Crystal, Symmetry, Case, Functional, Remark, Result
hydroxylated α-quartz SiO2(0001) (9.7 geminal OH/nm²), -, "N atom (in C11H25HfN3; bonded to H, 2 C and Hf; donating an H bond to O; N-C 1.47 to 1.48 Å, N-Hf 2.31 Å) of reacted HfCp(NMe2)3 (turned into C11H25HfN3 (with H2 from the slab, on O)), coverage 0.70 × 10¹⁴ cm⁻²", r²SCAN ΔSCF on r²SCAN+rVV10 geometries, not checked against measurements; other products may be lower, "core-level N 1s binding-energy shift relative to N bonded to 2 C and Hf in gaseous HfCp(NMe2)3, a mean over 3 such atoms 2.47 eV; initial-state term of the N 1s BE shift, ref. N bonded to 2 C and Hf in gaseous HfCp(NMe2)3 (average of 3 such atoms) 2.70 eV; final-state effect in the N 1s core-level binding energy shift with respect to N coordinated to 2 C and Hf in gas-phase (C5H5)Hf(NMe2)3, averaged over 3 such atoms -0.23 eV"
amorphous Al2O3 with 7.2 OH per nm², -, "N atom (bonded to 2 H and C, and to Al of the surface; donating an H bond to O) of intact adsorbed (3-aminopropyl)triethoxysilane, coverage 0.45 per nm²", HSE06 ΔSCF on r²SCAN+rVV10 geometries, "not checked against measurements; one small patch, and a learned potential made the glass; the surface is metastable, as it has a lower form", core-level N 1s binding-energy shift (relative to N bonded to 2 H and C in gaseous APTES) 0.73 eV
hydroxylated monoclinic ZrO2(-111) surface (4.5 bridging OH/nm²), -, "N atom (in C11H24HfN3; bonded to H, 2 C and Hf; donating an H bond to O) of reacted HfCp(NMe2)3 (turned into C11H24HfN3 (with H from the slab, on O)), coverage 0.75 × 10¹⁴ cm⁻²", r²SCAN ΔSCF on r²SCAN+rVV10 geometries, not checked against measurements; other products may be lower, "core-level N 1s binding-energy shift relative to N bonded to 2 C and Hf in gaseous HfCp(NMe2)3, a mean over 3 such atoms 1.04 eV; initial-state term of the N 1s BE shift, ref. N bonded to 2 C and Hf in gaseous HfCp(NMe2)3 (average of 3 such atoms) 1.52 eV; final-state effect in the N 1s core-level binding energy shift with respect to N coordinated to 2 C and Hf in gas-phase (C5H5)Hf(NMe2)3, averaged over 3 such atoms -0.48 eV"
monoclinic HfO2, P2_1/c, "N–Nb complex (N_i–Nb_Hf), charge 0, on the O site with 3 Hf at 2.04 to 2.14 Å, atom: N with 1 O at 1.47 Å, 1 Nb at 2.02 Å and 2 Hf at 2.17 to 2.24 Å, part of the defect", PBEsol ΔSCF on r²SCAN geometries, such values missed their lab check, N 1s binding energy minus that of nitrogen substituting for oxygen in charge state -1 2.69 eV
"MIM capacitor with TiN(001) electrodes, amorphous HfO2 and amorphous SiO2 dielectrics and 1.7 added O per nm²", -, N atom (bonded to 6 Ti at 2.09 to 2.13 Å; 3.5 Å from the defect's centre; 2.1 Å into the electrode from the electrode's outer plane against the amorphous HfO2) at interstitial H (3.2 Å into the electrode from the electrode's outer plane against the amorphous HfO2) in a stack, r²SCAN ΔSCF, "atoms' shifts narrowly missed their lab check; one small model of the interface; the stack has a lower, rebuilt form", "ΔBE (N 1s, same atom, with defect minus without) -0.07 eV"
bare Ru(0001), -, "N atom (bonded to 2 C and Zr, and to Ru of the surface; one of 3 alike) of intact adsorbed Zr(NEtMe)4, coverage 0.63 per nm²", PBEsol ΔSCF on r²SCAN+rVV10 geometries, not checked against measurements, "core-level N 1s binding-energy shift (relative to N bonded to 2 C and Zr in gaseous Zr(NEtMe)4, after adding the adsorbate-free surface's work function) 1.03 eV"
"NH2/H-terminated GaN(10-10) (one NH2 on each top-layer Ga, one H on each top-layer N)", -, "N atom (in CH5GaN; bonded to 2 H and Ga; accepting 2 H bonds from N) of the adsorbed product of the step N-GaMe2* + NH3 → N-GaMe(NH2)* + CH4 (earlier: GaMe3 binds at N-H and loses Me as CH4), coverage 1.01 × 10¹⁴ cm⁻²", HSE06 ΔSCF on r²SCAN+rVV10 geometries, not checked against measurements; the product may have lower forms, nitrogen 1s core-electron binding energy shift (ΔCEBE) from N bonded to 3 H in gaseous NH3 -3.44 eV
pristine surface of amorphous InGaZnO4, -, "N atom (bonded to 2 C and Hf, and to Ga of the surface) of intact adsorbed HfCp(NMe2)3, coverage 0.86 × 10¹⁴ cm⁻²", HSE06 ΔSCF on r²SCAN+rVV10 geometries, "not checked against measurements; one small patch, and a learned potential made the glass", "core-level N 1s binding-energy shift relative to N bonded to 2 C and Hf in gaseous HfCp(NMe2)3, a mean over 3 such atoms 1.37 eV"
β-Si3N4(0001) termination carrying 6.0 NH2 + 6.0 NH per nm², -, "N atom (in a molecule with no bond to the surface; bonded to 2 C and Hf; accepting an H bond from N; one of 4 alike) of intact adsorbed Hf(NEtMe)4, coverage 0.67 × 10¹⁴ cm⁻²", r²SCAN ΔSCF on r²SCAN+rVV10 geometries, not checked against measurements, E_B(N 1s) − E_B(N 1s of N bonded to 2 C and one Hf in gaseous TEMAH) -0.65 eV; N 1s initial-state shift vs. N bonded to 2 C and Hf in TEMAHf vapor 0.13 eV; final-state component of ΔBE(N 1s) vs. N bound to 2 C and Hf in Hf(NEtMe)4(g) -0.78 eV
O(2×1)/Mo(110) with threefold-hollow adsorption at θ_O = 0.5, -, "N atom (bonded to 2 C and Hf, and to Mo of the surface; one of 2 alike) of intact adsorbed Hf(NEtMe)4, coverage 0.55 × 10¹⁴ cm⁻²", r²SCAN ΔSCF on r²SCAN+rVV10 geometries, "not checked against measurements; at best metastable, as a reacted form is lower", "core-level N 1s binding-energy shift (relative to N bonded to 2 C and Hf in gaseous Hf(NEtMe)4, after adding the adsorbate-free surface's work function) -0.01 eV; initial-state part of the N 1s shift (relative to N bonded to 2 C and Hf in gaseous Hf(NEtMe)4, after adding the adsorbate-free surface's work function) 2.27 eV; final-state (screening) part of the N 1s shift (relative to N bonded to 2 C and Hf in gaseous Hf(NEtMe)4, after adding the adsorbate-free surface's work function) -2.28 eV"
"bare, unpassivated (101) surface of the anatase polymorph of TiO2", -, "N atom (in C8H24N4Ta; bonded to 2 C and Ta) of the adsorbed product of the step Ta(NMe2)5 → Ta(NMe2)4* + NMe2*, coverage 0.86 × 10¹⁴ cm⁻²", r²SCAN ΔSCF on r²SCAN+rVV10 geometries, not checked against measurements; the product may have lower forms, "N 1s core-level shift vs. N bonded to 2 C and Ta in gas-phase Ta(NMe2)5, averaged over 5 such atoms 1.05 eV; ΔBE_initial(N 1s) vs. N bonded to 2 C and Ta in gas-phase Ta(NMe2)5, 5-atom mean 2.25 eV; core-hole screening contribution to the nitrogen 1s shift relative to N bonded to 2 C and Ta in gaseous Ta(NMe2)5, mean of 5 such atoms -1.20 eV"
GaN capped with SiO2 on its polar surfaces, -, N atom (bonded to 1 Si at 1.70 Å and 3 Ga at 2.03 to 2.08 Å; bonded to the added Si; 1.3 Å into the GaN from the interface at the Ga face (0001) of GaN) at a Ga dangling bond (backed by three N) with Si in place of the Ga (charge +2; 1.3 Å into the GaN from the interface at the Ga face (0001) of GaN) in a stack, HSE06 ΔSCF, atoms' shifts narrowly missed their lab check; one small model of the interface, N 1s binding energy minus its average over interior sites of the GaN without the defect 1.47 eV
"germanium (100) surface (2×1) whose dimers each carry one hydrogen atom and one OH group, with all the groups on the same side of the row", -, "N atom (in C8H25HfN4; bonded to 2 C and Hf, and to Ge of the surface) of reacted Hf(NMe2)4 (turned into C8H26HfN4O (with H2O from the slab, on Ge and O)), coverage 0.78 × 10¹⁴ cm⁻²", HSE06 ΔSCF on r²SCAN+rVV10 geometries, not checked against measurements; other products may be lower, ΔE_B(N 1s) vs. N bonded to 2 C and 1 Hf in Hf(NMe2)4(g) 0.36 eV
(111) surface of TiN with a full NH overlayer where the next nitrogen layer would lie, -, "N atom (in C4H13N2Si; bonded to 2 C and Si; accepting an H bond from N; one of 2 alike) of the adsorbed product of the step N-H* + SiH(NMe2)3 → N-SiH(NMe2)2* + HNMe2, coverage 1.08 × 10¹⁴ cm⁻²", PBEsol ΔSCF on r²SCAN+rVV10 geometries, not checked against measurements; an idealized termination; the product may have lower forms; the hole is probably overscreened in this small cell, work-function-corrected N 1s BE shift (adsorbate-free surface Φ added) relative to N coordinated to 2 C and one Si in tris(dimethylamino)silane (TDMAS) vapor -1.79 eV
Al0.25Ga0.75N capped with Si3N4 on its polar surfaces, -, N atom (bonded to 2 Si at 1.73 to 1.74 Å and 1 Ga at 1.88 Å; 2.9 Å from the defect's centre; 1.1 Å into the amorphous Si3N4 from the interface at the metal face (0001) of Al0.25Ga0.75N) at an N dangling bond (backed by two Si and one Ga) (charge -1; 1.3 Å into the amorphous Si3N4 from the interface at the metal face (0001) of Al0.25Ga0.75N) in a stack, r²SCAN ΔSCF on HSE06 geometries, atoms' shifts narrowly missed their lab check; one small model of the interface; includes this model's interface dipole, N 1s binding energy minus its average over interior sites of the Al0.25Ga0.75N without the defect -1.02 eV
coherently strained Al0.25Ga0.75N on GaN(0001), -, N atom (bonded to 4 Ga at 1.88 to 1.98 Å; 3.2 Å from the defect's centre; 1.6 Å into the GaN from the interface at the Ga face (0001) of GaN) at an N vacancy with added F (charge +2; 1.6 Å into the GaN from the interface at the Ga face (0001) of GaN) in a stack, r²SCAN ΔSCF on HSE06 geometries, atoms' shifts narrowly missed their lab check; one small model of the interface; the alloy is an ordered stand-in, N 1s binding energy minus its average over interior sites of the GaN without the defect 0.93 eV
"O-covered Ir(111) (0.25 ML, fcc sites, 2×2)", -, "N atom (bonded to H and 2 C, and to Ir of the surface; donating an H bond to O) of intact adsorbed HNEt2, coverage 0.98 × 10¹⁴ cm⁻²", PBEsol ΔSCF on r²SCAN+rVV10 geometries, not checked against measurements, "core-level N 1s binding-energy shift (relative to N bonded to H and 2 C in gaseous HNEt2, after adding the adsorbate-free surface's work function) 0.62 eV"
adsorbate-free Cu(111), -, "N atom (bonded to 2 C and Zr, and to Cu of the surface; one of 3 alike) of intact adsorbed ZrCp(NMe2)3, coverage 0.67 × 10¹⁴ cm⁻²", r²SCAN ΔSCF on r²SCAN+rVV10 geometries, not checked against measurements, "core-level N 1s binding-energy shift (relative to N bonded to 2 C and Zr in gaseous ZrCp(NMe2)3, a mean over 3 such atoms, after adding the adsorbate-free surface's work function) 0.50 eV; initial-state part of the N 1s shift (relative to N bonded to 2 C and Zr in gaseous ZrCp(NMe2)3, a mean over 3 such atoms, after adding the adsorbate-free surface's work function) 2.66 eV; final-state (screening) part of the N 1s shift (relative to N bonded to 2 C and Zr in gaseous ZrCp(NMe2)3, a mean over 3 such atoms, after adding the adsorbate-free surface's work function) -2.16 eV"
clean Si(100)-p(2×2) with buckled dimers, -, "N atom (bonded to 2 C and Zr; one of 2 alike) of intact adsorbed Zr(NEtMe)4, coverage 0.42 × 10¹⁴ cm⁻²", r²SCAN ΔSCF on r²SCAN+rVV10 geometries, "not checked against measurements; partly dissociated, with a bond stretched by over 18%", N 1s CLS vs. N bonded to 2 C and Zr in gaseous tetrakis(ethylmethylamido)zirconium(IV) 0.22 eV; initial-state part of the N 1s shift (relative to N bonded to 2 C and Zr in gaseous Zr(NEtMe)4) 1.76 eV; final-state (screening) part of the N 1s shift (relative to N bonded to 2 C and Zr in gaseous Zr(NEtMe)4) -1.54 eV
bare Ni(111), -, "N atom (in NH2; bonded to 2 H, and to 2 Ni of the surface; one of 2 alike) of the adsorbed product of the step N2H4 → NH2* + NH2* (N2H4 dissociates at its N-N bond), coverage 1.20 per nm²", RPBE ΔSCF on r²SCAN+rVV10 geometries, not checked against measurements; the product may have lower forms, vacuum-referenced N 1s binding-energy shift (work function of the adsorbate-free surface added) vs. gas-phase N2H4 (N bonded to 2 H and N) -3.14 eV
A-type La2O3, -, "Zr–N complex (Zr_La–N_O), charge 0, on the O site with 4 La at 2.37 to 2.45 Å, atom: N with 1 Zr at 1.97 Å and 3 La at 2.39 Å, part of the defect", HSE06 ΔSCF on r²SCAN geometries, such values missed their lab check, N 1s binding energy minus that of nitrogen substituting for oxygen in charge state -1 0.88 eV
zircon-type ZrSiO4, -, "N–N complex (N_O–N_O), charge 0, atom: N with 1 N at 1.52 Å, 1 Si at 1.70 Å and 1 Zr at 2.07 Å, part of the defect", r²SCAN ΔSCF, such values missed their lab check, N 1s binding energy minus that of nitrogen substituting for oxygen in charge state -1 2.44 eV; initial-state contribution to the N 1s core-level shift relative to substitutional N on the O site in charge state -1 2.27 eV; final-state screening term in ΔE_B(N 1s) relative to N_O(q = -1) 0.17 eV
w-AlN, -, "Sc–Hf complex (Sc_Al–Hf_Al), charge +1, atom: N with 2 Al at 1.88 to 1.89 Å, 1 Hf at 2.01 Å and 1 Sc at 2.10 Å, 2.0 Å from the defect", r²SCAN ΔSCF, such values missed their lab check, N 1s core-level shift (CLS) referenced to the ideal bulk crystal 0.44 eV; N 1s initial-state CLS vs. defect-free bulk 0.74 eV; final-state relaxation contribution to the N 1s BE shift from the perfect-lattice value -0.30 eV
monoclinic HfO2(010) between TiN(001) electrodes with 3.7 more O per nm², -, N atom (bonded to 5 Ti at 2.09 to 2.27 Å and 1 La at 2.87 Å; bonded to the added La; in the electrode's outer plane) at La on Hf's site (2.8 Å into the monoclinic HfO2(010) from the electrode's outer plane) in a stack, PBEsol ΔSCF on r²SCAN geometries, atoms' shifts narrowly missed their lab check; one small model of the interface, "ΔBE (N 1s, same atom, with defect minus without) 0.13 eV; N 1s initial-state shift referenced to the same atom without the defect 0.17 eV; final-state contribution to the N 1s core-level shift relative to the same atom without the defect -0.04 eV"
adsorbate-free Rh(111), -, "N atom (in NH2; bonded to 2 H, and to 2 Rh of the surface) of the adsorbed product of the step NH3 → NH2* + H* (NH3 dissociates at a bond to H), coverage 1.01 × 10¹⁴ cm⁻²", RPBE ΔSCF on r²SCAN+rVV10 geometries, not checked against measurements; the product may have lower forms, XPS chemical shift of N 1s vs. N bonded to 3 H in NH3(g) (adsorbate-free surface work function added) -2.43 eV
bare (111) slab of bixbyite-phase In2O3, -, "N atom (bonded to 2 C and Hf, and to In of the surface; one of 2 alike) of intact adsorbed Hf(NEtMe)4, coverage 0.56 × 10¹⁴ cm⁻²", HSE06 ΔSCF on r²SCAN+rVV10 geometries, not checked against measurements, E_B(N 1s) − E_B(N 1s of N bonded to 2 C and one Hf in gaseous TEMAH) 0.72 eV
pristine InP (110) facet, -, "N atom (in C6H18N3Sn; bonded to 2 C and Sn) of reacted Sn(NMe2)4 (split into C6H18N3Sn (on In) and C2H6N (on P)), coverage 0.68 × 10¹⁴ cm⁻²", PBEsol ΔSCF on r²SCAN+rVV10 geometries, not checked against measurements; other products may be lower, XPS chemical shift of N 1s relative to nitrogen bonded to 2 C and Sn in gaseous tetrakis(dimethylamino)tin -1.13 eV
GaN capped with Si3N4 on its polar surfaces, -, N atom (bonded to 3 Si at 1.74 to 1.87 Å; 3.5 Å from the defect's centre; 3.7 Å into the amorphous Si3N4 from the interface at the Ga face (0001) of GaN) at an N vacancy (charge -1; 5.3 Å into the amorphous Si3N4 from the interface at the N face (000-1) of GaN) in a stack, PBEsol ΔSCF on HSE06 geometries, atoms' shifts narrowly missed their lab check; one small model of the interface, "ΔBE (N 1s, same atom, with defect minus without) -0.32 eV; N 1s initial-state shift referenced to the same atom without the defect -0.29 eV; final-state contribution to the N 1s core-level shift relative to the same atom without the defect -0.03 eV"
hexagonal BN, -, "H–B complex (H_i–B_N), at the measured lattice, charge +1, atom: N with 3 B at 1.40 to 1.48 Å, 2.2 Å from the defect", HSE06 ΔSCF on r²SCAN geometries, such values missed their lab check, N 1s core-level shift (CLS) referenced to the ideal bulk crystal 1.43 eV